{"compound": "orthorhombic iron monoboride", "space_group": "No. 63", "system": "(001) facet, 5.9 Å film", "method": "DFT (PBE)", "density of states within about 0.2 eV of the Fermi level [states/eV per atom]": 0.776, "spin polarisation near the Fermi level [%]": -51.73, "largest spin moment on one atom [μB]": 1.663}